| Compound | Space group | Case | Functional | Result |
|---|---|---|---|---|
| orthorhombic perovskite F3NaNi(010) | - | terminated by NaF over F and, on the other side, terminated by F over Ni | r²SCAN+U | averaged surface energy E_surf 0.67 J/m²; offset of the empty surface band minimum below the bulk CBM 0.75 eV; half the trace of the mean surface stress tensor (tensile positive) 0.3 N/m |
| rhombohedral CuGaTe2(0001) | R3m, No. 160 | terminated by Cu over Te and, on the other side, terminated by Te over Ga | r²SCAN+rVV10 | averaged surface energy E_surf 0.30 J/m²; half the trace of the mean surface stress tensor (tensile positive) 0.0 N/m |
| cubic CdNi4Tm(111) | F-43m, No. 216 | terminated by Cd over Ni and, on the other side, terminated by 3 Ni over Tm | r²SCAN | averaged surface energy E_surf 1.93 J/m²; half the trace of the mean surface stress tensor (tensile positive) 1.3 N/m |
| cubic CLa6Mg23(111) | Fm-3m, No. 225 | terminated by 3 Mg over Mg and, on the other side, terminated by 3 La over 3 Mg | r²SCAN | averaged surface energy E_surf 0.84 J/m²; half the trace of the mean surface stress tensor (tensile positive) 0.2 N/m |
| Y3Zr3CuTe2 | P-62m | (11-20) surface, ending in Zr over 2 Y and CuTe2 and, on the other side, ending in Y over 2 Zr | r²SCAN | averaged surface energy E_surf 1.07 J/m²; half the trace of the mean surface stress tensor (tensile positive) 0.3 N/m |
| cubic In8Pb7Sr21(111) | Fm-3m, No. 225 | terminated by Sr over In and, on the other side, terminated by In over 3 Sr | r²SCAN | averaged surface energy E_surf 0.54 J/m²; half the trace of the mean surface stress tensor (tensile positive) 0.7 N/m |
| ZrIn3 | I4/mmm | (101) surface, ending in In over In, In and Zr and, on the other side, ending in In over In and Zr | r²SCAN | averaged surface energy E_surf 1.08 J/m²; half the trace of the mean surface stress tensor (tensile positive) 2.2 N/m |
| Sc16O15 | R-3m | (10-14) surface, ending in Sc8O7 over Sc8O8 and, on the other side, ending in Sc8O8 over Sc8O7 | r²SCAN | averaged surface energy E_surf 1.11 J/m²; half the trace of the mean surface stress tensor (tensile positive) 3.6 N/m |
| orthorhombic La5O7Se6V3(010) | Pmmn, No. 59 | terminated by LaVOSe2 over O and, on the other side, terminated by O over LaOSe | r²SCAN | averaged surface energy E_surf 0.85 J/m²; half the trace of the mean surface stress tensor (tensile positive) 2.1 N/m |
| Cu4In3AlSe8 | P1 | (01-5) surface, ending in 2 Se over Cu4In3AlSe6 and, on the other side, ending in Cu4In3AlSe6 over 2 Se | r²SCAN | averaged surface energy E_surf 0.47 J/m²; half the trace of the mean surface stress tensor (tensile positive) 0.4 N/m |
| monoclinic GeSc5Se5(20-1) | C2/m, No. 12 | terminated by Sc3GeSe2 over Sc2Se3 and, on the other side, terminated by Sc2Se3 over Sc3GeSe2 | r²SCAN | averaged surface energy E_surf 0.61 J/m²; half the trace of the mean surface stress tensor (tensile positive) 1.3 N/m |
| HfMn2 | P63/mmc | (0001) surface, ending in Hf over Mn and, on the other side, ending in 3 Mn over Hf | r²SCAN | averaged surface energy E_surf 2.40 J/m²; half the trace of the mean surface stress tensor (tensile positive) 0.8 N/m |